We ran HSE06 on Zn2ScAlSeS4 [R3m] and found that its calculated electronic band gap is 2.09 eV.
When NiNb3S6 [No. 182] is calculated with r2SCAN, the calculated electronic band gap is 0.00 eV. In experiments on NiNb3S6 (P6322), the band gap is 0 eV (metallic, no gap).
We ran HSE06 on ZnBe5N4 [P3m1] and found that its calculated electronic band gap is 3.78 eV.
When Er2MoO5 [P4/m] is calculated with HSE06 (remark: 4f levels left out), the calculated electronic band gap is 1.35 eV.
When CsMn2SbBr2 [Cm] is calculated with r2SCAN, the calculated electronic band gap is 0.00 eV.
We ran r²SCAN+rVV10 on In33As28S7 [R3] and found that its calculated electronic band gap is 0.00 eV.
We ran r2SCAN on Ru3B4 [No. 71] and found that its calculated electronic band gap is 0.00 eV.
When Ba3Ni3As4 [No. 63] is calculated with r2SCAN, the calculated electronic band gap is 0.00 eV.
We ran HSE06 on magnesite (magnesium carbonate) [No. 167] and found that its calculated electronic band gap is 7.16 eV.
When LuMnC2 [No. 194] is calculated with PBEsol, the calculated electronic band gap is 0.00 eV.
When Ca2CoFe2N3 [No. 71] is calculated with r2SCAN, the calculated electronic band gap is 0.00 eV.
We ran r2SCAN on ordered Ta0.25Nb0.75BeB [No. 101] and found that its calculated electronic band gap is 0.00 eV.
When Sc2IrO5 [No. 15] is calculated with r2SCAN, the calculated electronic band gap is 0.25 eV.
When cristobalite-type BPO4 [I-4] is calculated with GW (G₀W₀@r²SCAN), the calculated electronic band gap is 11.26 eV.
We ran r²SCAN+rVV10 on TiCoZnSb2 [No. 8] and found that its calculated electronic band gap is 0.00 eV.
When MgAlPO [P2] is calculated with r²SCAN+rVV10, the calculated electronic band gap is 1.45 eV.
We ran r²SCAN+rVV10 on nickel disulfide [No. 164] and found that its calculated electronic band gap is 0.00 eV. Experiment gives NiS2 (Pa-3) a band gap of 0.27 eV.
When LaInSe3 [No. 11] is calculated with r²SCAN+rVV10, the calculated electronic band gap is 0.51 eV.
We ran r2SCAN on LaMg3AlN4 [No. 84] (treated as non-magnetic) and found that its calculated electronic band gap is 1.98 eV.
When Cs2ErInBr6 [No. 15] is calculated with HSE06 (remark: 4f levels left out), the calculated electronic band gap is 4.29 eV.
We ran r²SCAN+rVV10 on VMoS4F [No. 1] and found that its calculated electronic band gap is 0.00 eV.
When K6CaPbSc4S12 [No. 2] is calculated with HSE06, the calculated electronic band gap is 1.31 eV.
We ran r2SCAN on Ca2La3Fe2Nb2P2N7 [No. 139] and found that its calculated electronic band gap is 0.00 eV.
When Y2Cu3As4 [No. 63] is calculated with r²SCAN+rVV10, the calculated electronic band gap is 0.00 eV.